Calculated properties

With r2SCAN+rVV10, we obtain for one H2 molecule in Sc₂O₃ in non-crystalline form (static geometry at the minimum-energy site of one simulation cell, centre 1.95 Å from the closest atom of the guest-free glass, closest contact H···O = 1.85 Å) (remark: a learned potential made the glass; bonds of the glass change; for the intact gas, which may also react with the glass) a net molecular charge (Bader) of -0.04 e, a bond distance within the molecule of 0.757 Å, a Δr_max of the host atoms of 0.30 Å and a strain energy E_strain of the host glass of 0.25 eV.
Calculations on one H2O molecule in borosilicate glass with four B to 15 Si (modelled as Si30B8O72) (at one cell's lowest site, centred 2.04 Å from the nearest atom of the undisturbed glass, closest contact O to B 1.63 Å, at rest) with r2SCAN+rVV10 (remark: the glass is a bond-switching model) yield a net molecular charge (Bader) of 0.00 e, a maximum intramolecular bond length d_max of 0.992 Å, a Δr_max of the host atoms of 0.37 Å and a strain energy E_strain of the host glass of 1.10 eV.
With r2SCAN+rVV10, we obtain for one CH4 molecule in TiSi₂O₆ in non-crystalline form (static geometry at the minimum-energy site of one simulation cell, centre 3.24 Å from the closest atom of the guest-free glass, closest contact H···O = 2.45 Å) (remark: a learned potential made the glass) a net molecular charge (Bader) of 0.00 e, a maximum intramolecular bond length d_max of 1.093 Å, a Δr_max of the host atoms of 0.06 Å and a strain energy E_strain of the host glass of 0.00 eV.
Calculations on one HF molecule in amorphous SiOₓ with x = 1.5 (modelled as Si44O66) (at one cell's bottleneck, in a ring of 7 Si and 7 O atoms, centred 2.33 Å from the nearest atom of the undisturbed glass, closest contact H to O 1.53 Å, at the transition state) with r2SCAN+rVV10 (remark: the glass is a bond-switching model) yield a net molecular charge (Bader) of -0.06 e, a bond distance within the molecule of 0.955 Å, a Δr_max of the host atoms of 0.26 Å and a strain energy E_strain of the host glass of 0.25 eV.
With r2SCAN+rVV10, we obtain for one triplet O2 molecule in HfAl₂O₅ in non-crystalline form (guest stationary in the most stable position of one cell, its centre 2.04 Å from the nearest atom of the empty glass, nearest guest–host pair O–O at 2.21 Å) (remark: a learned potential made the glass; bonds of the glass change; the search can miss sites where the gas takes an electron or reacts; the gas is partly an ion, which semilocal DFT favours; some of the gas's spin passes to the glass) a net molecular charge (Bader) of -0.40 e, a proportion of the isolated molecule's spin that remains localised on it of 0.80, a bond distance within the molecule of 1.249 Å, a Δr_max of the host atoms of 0.66 Å and a strain energy E_strain of the host glass of 0.72 eV.
With r2SCAN+rVV10, we obtain for one NO molecule in As₂Se₃ in non-crystalline form (static geometry at the minimum-energy site of one simulation cell, centre 3.03 Å from the closest atom of the guest-free glass, closest contact N···As = 2.83 Å) (remark: a learned potential made the glass; the search can miss sites where the gas takes an electron or reacts) a net molecular charge (Bader) of -0.11 e, a proportion of the isolated molecule's spin that remains localised on it of 0.91, a bond distance within the molecule of 1.170 Å, a Δr_max of the host atoms of 0.29 Å and a strain energy E_strain of the host glass of 0.04 eV.
With r2SCAN+rVV10, we obtain for one triplet O2 molecule in Ta₃N₅ in non-crystalline form (static geometry at the minimum-energy site of one simulation cell, centre 2.27 Å from the closest atom of the guest-free glass, closest contact O···Ta = 2.28 Å) (remark: a learned potential made the glass; the search can miss sites where the gas takes an electron or reacts; for the intact gas, which may also react with the glass; the gas is partly an ion, which semilocal DFT favours; some of the gas's spin passes to the glass) a net molecular charge (Bader) of -0.50 e, a proportion of the isolated molecule's spin that remains localised on it of 0.67, a bond distance within the molecule of 1.280 Å, a Δr_max of the host atoms of 0.26 Å and a strain energy E_strain of the host glass of 0.56 eV.
Calculations on one NO molecule in Si₂₂C₂₂O₃₃H₆₆ model of organosilicate glass (SiCOH) with a methyl-to-silicon ratio of 1 (static geometry at the minimum-energy site of one simulation cell, centre 2.64 Å from the closest atom of the guest-free glass, closest contact N···H = 2.49 Å) with r2SCAN+rVV10 (remark: the glass is a bond-switching model; the search can miss sites where the gas takes an electron or reacts) yield a net molecular charge (Bader) of -0.02 e, a proportion of the isolated molecule's spin that remains localised on it of 0.99, a bond distance within the molecule of 1.166 Å, a Δr_max of the host atoms of 0.98 Å and a strain energy E_strain of the host glass of 0.01 eV.